First-principles data

Sc3In2N5 (space group Immm), (010) surface, 4.6 Å film
functional: DFT (PBE)
average nearest-neighbor distance: 2.197 angstrom
slab thickness d between the centres of the outermost atoms: 2.409 angstrom
shortest interatomic distance: 2.104 angstrom

InGa5Se6 (space group Cm), sheet, 1 ML
functional: r2SCAN+D3(BJ)
average nearest-neighbor distance: 2.464 angstrom
thickness between the outermost atoms: 4.848 angstrom
lattice parameter a: 6.576 angstrom

cubic BAs(110) surface (space group F-43m), 10.2 Å thick film
functional: DFT (PBE)
average nearest-neighbor distance: 2.049 angstrom
slab thickness d between the centres of the outermost atoms: 8.840 angstrom
shortest interatomic distance: 2.008 angstrom

TiVO4(100) surface (space group I-4m2), 7.5 Å thick film
functional: DFT (PBEsol)
average nearest-neighbor distance: 1.823 angstrom
slab thickness d between the centres of the outermost atoms: 6.140 angstrom
shortest interatomic distance: 1.724 angstrom

NbW2Mo2(010) surface (space group Fmmm), 9.0 Å thick film
functional: DFT (PBEsol)
average nearest-neighbor distance: 2.678 angstrom
slab thickness d between the centres of the outermost atoms: 6.810 angstrom
shortest interatomic distance: 2.657 angstrom

FeCo2Pt (space group C2/m), (010) surface, 3.9 Å film
functional: DFT-LDA
average nearest-neighbor distance: 2.351 angstrom
slab thickness d between the centres of the outermost atoms: 2.651 angstrom
shortest interatomic distance: 2.219 angstrom

TiNbC2 (space group R-3m), (10-10) surface, 5.4 Å film
functional: DFT (PBE)
average nearest-neighbor distance: 2.019 angstrom
slab thickness d between the centres of the outermost atoms: 4.192 angstrom
shortest interatomic distance: 1.995 angstrom

rock-salt TiC(110) surface (space group Fm-3m), 7.6 Å thick film
functional: DFT (PBEsol)
average nearest-neighbor distance: 2.099 angstrom
slab thickness d between the centres of the outermost atoms: 6.093 angstrom
shortest interatomic distance: 2.034 angstrom

TaSnS3Se (space group Pm), sheet, 2 layers
functional: r2SCAN+D3(BJ)
average nearest-neighbor distance: 2.488 angstrom
thickness between the outermost atoms: 8.891 angstrom
mean interlayer d-spacing: 5.920 angstrom

HgZn2Se3(100) surface (space group Imm2), 8.2 Å thick film
functional: DFT (PBEsol)
average nearest-neighbor distance: 2.432 angstrom
slab thickness d between the centres of the outermost atoms: 6.698 angstrom
shortest interatomic distance: 2.383 angstrom

1T-PtSe2, sheet, 5L
functional: PBE+D3(BJ)
average nearest-neighbor distance: 2.523 angstrom
thickness between the outermost atoms: 22.05 angstrom
mean interlayer d-spacing: 4.862 angstrom

MgS2(11-20) surface (space group R-3m), 10.0 Å thick film
functional: r2SCAN meta-GGA
average nearest-neighbor distance: 2.233 angstrom
slab thickness d between the centres of the outermost atoms: 7.944 angstrom
shortest interatomic distance: 2.078 angstrom

HfZrO4(010) surface (space group Pc), 10.5 Å thick film
functional: DFT (PBEsol)
average nearest-neighbor distance: 2.009 angstrom
slab thickness d between the centres of the outermost atoms: 10.07 angstrom
shortest interatomic distance: 1.979 angstrom

RuNiGe2 (space group P21), (100) surface, 14.1 Å film
functional: DFT (PBEsol)
average nearest-neighbor distance: 2.417 angstrom
slab thickness d between the centres of the outermost atoms: 12.69 angstrom
shortest interatomic distance: 2.359 angstrom

VWC(100) surface (space group Pmn21), 4.4 Å thick film
functional: DFT (PBE)
average nearest-neighbor distance: 1.993 angstrom
slab thickness d between the centres of the outermost atoms: 3.135 angstrom
shortest interatomic distance: 1.935 angstrom

NiIrSi2(100) surface (space group Pmn21), 6.9 Å thick film
functional: r2SCAN meta-GGA
average nearest-neighbor distance: 2.285 angstrom
slab thickness d between the centres of the outermost atoms: 5.037 angstrom
shortest interatomic distance: 2.221 angstrom

Cd2ZnSTe2(11-20) surface (space group P3m1), 4.3 Å thick film
functional: DFT (PBEsol)
average nearest-neighbor distance: 2.508 angstrom
slab thickness d between the centres of the outermost atoms: 3.059 angstrom
shortest interatomic distance: 2.445 angstrom

hexagonal InN(11-20) surface, 5.4 Å thick film
functional: DFT (PBE)
average nearest-neighbor distance: 2.110 angstrom
slab thickness d between the centres of the outermost atoms: 3.668 angstrom
shortest interatomic distance: 2.082 angstrom

Ta2O5(010) surface (space group Pmmn), 6.5 Å thick film
functional: DFT (PBEsol)
average nearest-neighbor distance: 1.924 angstrom
slab thickness d between the centres of the outermost atoms: 4.528 angstrom
shortest interatomic distance: 1.875 angstrom

PtNiGe(100) surface (space group Pmmn), 7.0 Å thick film
functional: DFT (PBEsol)
average nearest-neighbor distance: 2.359 angstrom
slab thickness d between the centres of the outermost atoms: 6.129 angstrom
shortest interatomic distance: 2.296 angstrom

BP (space group P63/mmc), sheet, 2L
functional: rev-vdW-DF2
average nearest-neighbor distance: 1.853 angstrom
thickness between the outermost atoms: 3.582 angstrom
mean interlayer d-spacing: 3.579 angstrom

AlB2-type YB2 (space group P6/mmm), (11-20) surface, 9.8 Å film
functional: DFT (PBEsol)
average nearest-neighbor distance: 2.047 angstrom
slab thickness d between the centres of the outermost atoms: 8.486 angstrom
shortest interatomic distance: 1.642 angstrom

Pd (space group Fm-3m), (001) surface, 13.8 Å film
functional: DFT (PBE)
average nearest-neighbor distance: 2.775 angstrom
slab thickness d between the centres of the outermost atoms: 11.76 angstrom
shortest interatomic distance: 2.767 angstrom

chalcopyrite CuGaSe2(110) surface (space group I-42d), 6.0 Å thick film
functional: DFT (PBE)
average nearest-neighbor distance: 2.392 angstrom
slab thickness d between the centres of the outermost atoms: 4.607 angstrom
shortest interatomic distance: 2.358 angstrom

TaNbRu2(110) surface (space group P4/mmm), 8.7 Å thick film
functional: DFT (PBE)
average nearest-neighbor distance: 2.653 angstrom
slab thickness d between the centres of the outermost atoms: 6.723 angstrom
shortest interatomic distance: 2.577 angstrom

LiBaBi (space group P-62m), (10-10) surface, 21.8 Å film
functional: DFT (PBE)
average nearest-neighbor distance: 3.270 angstrom
slab thickness d between the centres of the outermost atoms: 20.66 angstrom
shortest interatomic distance: 3.094 angstrom

Cu3Sn(0001) surface (space group P63/mmc), 6.5 Å thick film
functional: DFT (PBE)
average nearest-neighbor distance: 2.655 angstrom
slab thickness d between the centres of the outermost atoms: 4.882 angstrom
shortest interatomic distance: 2.607 angstrom

WTi5C6(100) surface (space group C2/m), 12.8 Å thick film
functional: DFT-LDA
average nearest-neighbor distance: 2.083 angstrom
slab thickness d between the centres of the outermost atoms: 10.69 angstrom
shortest interatomic distance: 2.037 angstrom

Zn4S3Te(11-20) surface (space group P3m1), 7.8 Å thick film
functional: DFT (PBEsol)
average nearest-neighbor distance: 2.308 angstrom
slab thickness d between the centres of the outermost atoms: 7.048 angstrom
shortest interatomic distance: 2.242 angstrom

AuCuSn8 (space group C222), (100) surface, 9.7 Å film
functional: DFT (PBEsol)
average nearest-neighbor distance: 2.697 angstrom
slab thickness d between the centres of the outermost atoms: 8.730 angstrom
shortest interatomic distance: 2.633 angstrom

TaWO4(010) surface (space group Cmmm), 10.7 Å thick film
functional: DFT (PBE)
average nearest-neighbor distance: 1.979 angstrom
slab thickness d between the centres of the outermost atoms: 10.01 angstrom
shortest interatomic distance: 1.878 angstrom

K2Ge2CS(11-20) surface (space group P3m1), 5.2 Å thick film
functional: DFT (PBE)
average nearest-neighbor distance: 2.392 angstrom
slab thickness d between the centres of the outermost atoms: 6.375 angstrom
shortest interatomic distance: 1.924 angstrom